* Ba6Ni25S27 in Pm-3m: DFT (r2SCAN) shear modulus 17.9 GPa, Young's modulus 49.5 GPa, Poisson ratio 0.38, universal anisotropy index 0.03
* LiPaBr4 in C2/m: r²SCAN+rVV10 shifted to the HSE06 gap direct absorption at 589 nm 14 per μm